LuNbO4 in Pban; TPSS (remark: doubtful); directional harmonic mean hole mass ⟨1/mh*⟩⁻¹: 1.796 m0
Ca4SnTe5 in I4/mmm; MACE-MPA-0 (machine-learned potential); ΔHf: -1.40 eV per atom